| Crystal | Symmetry | System | Theory | Remark | Result |
|---|---|---|---|---|---|
| a-InGaZnO (In:Ga:Zn = 3:1:2) | - | Zn atom (bonded to 5 O at 1.99 to 2.17 Å), melt-quench model no. 2, without defects | HSE06 on r2SCAN geometries | such values missed their lab check; a learned potential made the glass | QCC C_Q for Zn-67 6.8 MHz |
| underdense amorphous InGaZnO4 of density 5.24 g/cm³ | - | O atom (bonded to 2 Ga and 1 Zn; 3.79 Å from the defect) at an O vacancy holding two H (charge +2; as one H on metal and a hydroxyl; the missing O was bonded to 2 In and 2 Zn; nearest metals In at 2.0 Å, In at 2.2 Å, Zn at 2.2 Å, Zn at 2.3 Å and Ga at 3.4 Å) | r²SCAN | not checked against measurements; a learned potential made the glass; without the cell's charged background, about 0.2 eV higher per unit of positive charge; with the core hole its sign may differ | O 1s XPS binding energy shift (initial-state approximation) referenced to the mean of all O sites in the defect-free film 0.12 eV; O 1s binding energy shift in the initial-state approximation, relative to the same atom without the defect 0.31 eV |
| SrNi2Ge2 | I4/mmm, #139 | geometry optimized at the r²SCAN level | r²SCAN | - | average Fermi velocity 5.74 ×10⁵ m/s |
| Nb3S4 | P63/m, #176 | geometry optimized at the r²SCAN level | r2SCAN + Boltzmann transport with a constant mean free path | this method missed its lab check; the mean Hall coefficient's sign depends on the scattering that is assumed; so anisotropic that a polycrystal's value can lie far from the mean | ordinary RH (B ∥ a, B → 0, 295 K) 1.91 ×10⁻¹⁰ m³/C; ordinary weak-field Hall coefficient at 295 K with the field along the c axis (negative for electron-like carriers) 20.1 ×10⁻¹⁰ m³/C; ordinary Hall coefficient R0 in the weak-field limit at 295 K, averaged over directions (negative for electron-like carriers) 7.99 ×10⁻¹⁰ m³/C |
| CoSi2(221) slab | - | CaF₂ structure, non-reconstructed, cut off-axis from (111), complete Si–Co–Si sandwich atop each terrace, step-edge termination of minimum PBEsol energy midway between the Si-rich and Co-rich limits, fewest neighbors on Co (6), no excess of either element | PBEsol | not checked against measurements | surface energy per unit area 1.93 J m⁻² |
| polar orthorhombic (Pca2_1) ZrO2, Al on 3.12% of cation sites, Ga on 3.12% of cation sites, compensating O vacancies on 1.56% of O sites | - | fully relaxed, single Zr30AlGaO63 SQS | PBEsol | not checked against measurements | bulk modulus K (VRH) 186 GPa; shear modulus (Voigt–Reuss–Hill average) 78 GPa |
| single platinum solute atom on a substitutional site 0.7 Å below the (10-10) surface of ruthenium | - | - | rev-vdW-DF2 | this method missed its lab check on pure metals | substitution energy of Pt for Ru relative to bulk Pt and bulk Ru -0.40 eV; energy of the impurity at this site relative to the same kind of site 4.6 Å deep (negative means more stable here) -0.34 eV |
| HCN* → CN* + H* on the N-terminated ε-TaN(10-11) surface | - | - | RPBE//rev-vdW-DF2 | - | activation energy from the adsorbed reactant 1.05 eV; transition-state level on the energy profile, with the gas-phase reactant as zero -1.39 eV |
| gas-phase dissociative ionization e⁻ + WEtCl5 → WCl5 + C2H5⁺ + 2 e⁻ | - | - | PBE0-D3(BJ)//ωB97X-D3(BJ) | not checked against measurements | thermodynamic threshold energy at 0 K 9.07 eV |
| gaseous SiH3CHCH2SiH3 | - | - | ωB97M-V//ωB97X-D3(BJ) | not checked against measurements | adiabatic IE 6.91 eV |
| interstitial H in amorphous In-Ga-Zn oxide (In:Ga:Zn = 2:3:1) | - | 174-atom sample no. 6 | HSE06 | a learned potential made the glass; the activation energy is too high, to judge by measurements | long-range migration enthalpy Em from the ground-state site, q = +1 1.48 eV |
| a-InGaZnO (In:Ga:Zn = 1:1:4) | - | O atom (bonded to 2 In and 2 Zn; 3.69 Å from the defect) at interstitial H (charge -1; as a hydroxyl; nearest metals Zn at 2.2 Å, Zn at 2.3 Å, In at 2.5 Å, Zn at 2.7 Å and Zn at 2.9 Å) | r²SCAN | not checked against measurements; a learned potential made the glass; metals trap two of the electrons, and in HSE06 such forms are almost never as stable as charge +1; includes a lasting rearrangement of the glass; without the cell's charged background, about 0.2 eV higher per unit of positive charge; with the core hole its sign may differ | O 1s XPS binding energy shift (initial-state approximation) referenced to the mean of all O sites in the defect-free film -0.15 eV; O 1s binding energy shift in the initial-state approximation, relative to the same atom without the defect -0.26 eV |